Computed values

monoclinic InGaZnO₄ (space group P2/m), tin-on-gallium substitution neighboring an aluminum-on-gallium substitution, +1 charge state, Ga and Zn arranged in ordered rows; r2SCAN; Bader charge on a single O atom at 0.9 Å from the defect centre: -1.41 e; Bader charge on a single O atom at 2.4 Å from the defect centre: -1.44 e; Bader charge on a single O atom at 2.5 Å from the defect centre: -1.41 e; q_Bader(O) for one atom 2.6 Å from the defect center (lower of 2 distinct values at this distance): -1.36 e; average Bader charge of 2 O atoms 2.6 Å from the defect center (higher-valued of 2 types at that distance): -1.29 e; Bader charge on a single O atom at 2.7 Å from the defect centre: -1.30 e